First-principles data

We ran r2SCAN on a dilute Ru impurity in tetragonal WSi₂ [#139] (remark: it replaces W) and found that its ΔH_soln (at solute saturation) is 1.18 eV and its volume change of the host lattice is -1.7 Å³ per solute atom. When a dilute Mn solute in W7Mo [Im-3m] is calculated with r2SCAN (remark: it replaces W), the ΔH_soln (at solute saturation) is 0.51 eV, the volume change of the host lattice is -2.2 Å³ per solute atom and the magnetic moment m of the solute is 3.3 μ_B. When a dilute Si solute in TaPd [P4/nmm] is calculated with r2SCAN (remark: it replaces Ta), the ΔH_soln (at solute saturation) is 1.30 eV and the volume change of the host lattice is -5.9 Å³ per solute atom. We ran r2SCAN+rVV10 on a dilute Al impurity in tetragonal CaMnBi₂ [#129] (remark: it replaces Mn) and found that its ΔH_soln (at solute saturation) is 0.96 eV and its volume change of the host lattice is 2.0 Å³ per solute atom. We ran r2SCAN on dilute nitrogen substituting for carbon in hexagonal Mo₂Ga₂C [#194] and found that its ΔH_soln (at solute saturation) is 1.20 eV and its volume change of the host lattice is -3.4 Å³ per solute atom. We ran r2SCAN on a dilute Pt impurity in Ti₃AlC₂ MAX phase (remark: it replaces Al) and found that its ΔH_soln (at solute saturation) is 1.32 eV and its volume change of the host lattice is -1.1 Å³ per solute atom. When a dilute Te impurity in B2 ScAl [#221] is calculated with r2SCAN (remark: it replaces Al), the ΔH_soln (at solute saturation) is 2.48 eV and the volume change of the host lattice is 11.4 Å³ per solute atom. When a dilute Ti impurity in L21 Co₂MnSi is calculated with r2SCAN (remark: it replaces Mn), the ΔH_soln (at solute saturation) is -0.05 eV, the volume change of the host lattice is 3.4 Å³ per solute atom and the magnetic moment m of the solute is -0.3 μ_B. When dilute oxygen substituting for carbon in Cr₂AlC MAX phase [#194] is calculated with r2SCAN, the ΔH_soln (at solute saturation) is 2.92 eV and the volume change of the host lattice is 3.4 Å³ per solute atom. When a dilute Ni impurity in η-AuSn₄ [#68] is calculated with r2SCAN (remark: it replaces Au), the ΔH_soln (at solute saturation) is 0.08 eV and the volume change of the host lattice is -12.2 Å³ per solute atom. We ran r2SCAN+rVV10 on a dilute Sn impurity in hexagonal La₃HfBi₅ [#193] (remark: it replaces Bi) and found that its ΔH_soln (at solute saturation) is 0.31 eV and its volume change of the host lattice is -2.3 Å³ per solute atom. When a dilute As impurity in tetragonal V₃Au₂ [#139] is calculated with r2SCAN (remark: it replaces V), the ΔH_soln (at solute saturation) is 1.34 eV and the volume change of the host lattice is 4.3 Å³ per solute atom. When a dilute P impurity in AlB2-type YB₂ is calculated with r2SCAN (remark: it replaces B), the ΔH_soln (at solute saturation) is 1.40 eV, the volume change of the host lattice is 5.2 Å³ per solute atom and the strongest solute–vacancy binding energy among neighboring sites is 0.22 eV. We ran r2SCAN on a dilute Ba solute in TiNbN2 [P4/mmm] (remark: it replaces Ti) and found that its ΔH_soln (at solute saturation) is 4.97 eV and its volume change of the host lattice is 17.2 Å³ per solute atom. We ran r2SCAN on a dilute Rh impurity in orthorhombic RuB₂ (remark: it replaces Ru) and found that its ΔH_soln (at solute saturation) is 0.66 eV and its volume change of the host lattice is 0.6 Å³ per solute atom. We ran r2SCAN on a dilute Sc impurity in tetragonal YPd₅Al₂ [#139] (remark: it replaces Y) and found that its ΔH_soln (at solute saturation) is 0.08 eV and its volume change of the host lattice is -5.7 Å³ per solute atom. We ran r2SCAN on a dilute Ir impurity in tetragonal Cr₅Ge₃ [#140] (remark: it replaces Ge) and found that its ΔH_soln (at solute saturation) is -0.41 eV and its volume change of the host lattice is -0.3 Å³ per solute atom. When dilute strontium substituting for tungsten in ε-W₂C is calculated with r2SCAN, the ΔH_soln (at solute saturation) is 3.54 eV and the volume change of the host lattice is 11.2 Å³ per solute atom. We ran r2SCAN on a dilute Hf solute in ScRh6P4 [P-6] (remark: it replaces Sc) and found that its ΔH_soln (at solute saturation) is 0.63 eV and its volume change of the host lattice is 0.6 Å³ per solute atom. We ran r2SCAN on a dilute S solute in D019 Mn3Ga [P63/mmc] (remark: it replaces Mn) and found that its ΔH_soln (at solute saturation) is 1.95 eV and its volume change of the host lattice is 4.9 Å³ per solute atom. We ran r2SCAN on a dilute La solute on Zr's site in rock-salt ZrN [Fm-3m] and found that its ΔH_soln (at solute saturation) is 1.28 eV, its volume change of the host lattice is 10.8 Å³ per solute atom and its strongest solute–vacancy binding energy among neighboring sites is 0.05 eV. When a dilute Ta impurity in cubic ErMnNi₄ [#216] is calculated with r2SCAN (remark: it replaces Er; 4f moments left out), the ΔH_soln (at solute saturation) is 0.34 eV, the volume change of the host lattice is -7.7 Å³ per solute atom and the magnetic moment m of the solute is -0.3 μ_B. When a dilute Pt impurity in oP10-CrB₄ is calculated with r2SCAN (remark: it replaces Cr), the ΔH_soln (at solute saturation) is 2.67 eV and the volume change of the host lattice is 6.7 Å³ per solute atom. We ran r2SCAN on a dilute O solute on N's site in rock-salt HfN [Fm-3m] and found that its ΔH_soln (at solute saturation) is 1.24 eV and its volume change of the host lattice is 0.7 Å³ per solute atom. When a dilute Mg impurity in orthorhombic Mn₃Pd₅ [#65] is calculated with r2SCAN (remark: it replaces Mn), the ΔH_soln (at solute saturation) is 0.07 eV and the volume change of the host lattice is 1.5 Å³ per solute atom. When dilute oxygen substituting for boron in orthorhombic MoCoB [#62] is calculated with r2SCAN, the ΔH_soln (at solute saturation) is 3.37 eV and the volume change of the host lattice is 2.5 Å³ per solute atom. We ran r2SCAN on a dilute Te impurity in AlB2-type HfB₂ (remark: it replaces Hf) and found that its ΔH_soln (at solute saturation) is 6.37 eV and its volume change of the host lattice is 6.1 Å³ per solute atom. When a dilute Sn impurity in hexagonal ZrCoGa [#189] is calculated with r2SCAN (remark: it replaces Ga), the ΔH_soln (at solute saturation) is 0.25 eV and the volume change of the host lattice is 6.9 Å³ per solute atom. When a dilute Co impurity in tetragonal NbSiAs [#129] is calculated with r2SCAN (remark: it replaces Si), the ΔH_soln (at solute saturation) is 1.62 eV, the volume change of the host lattice is -1.6 Å³ per solute atom and the magnetic moment m of the solute is 1.2 μ_B. We ran r2SCAN on a dilute Mn impurity in cubic ScAg₂Al [#225] (remark: it replaces Ag) and found that its ΔH_soln (at solute saturation) is 0.54 eV, its volume change of the host lattice is -1.3 Å³ per solute atom and its magnetic moment m of the solute is 4.0 μ_B. We ran r2SCAN on a dilute Al impurity in tetragonal ZrIn₃ [#139] (remark: it replaces In) and found that its ΔH_soln (at solute saturation) is 0.27 eV and its volume change of the host lattice is -6.8 Å³ per solute atom. When a dilute Sn impurity in orthorhombic Cu₃Al [#59] is calculated with r2SCAN (remark: it replaces Al), the ΔH_soln (at solute saturation) is 0.51 eV and the volume change of the host lattice is 8.1 Å³ per solute atom.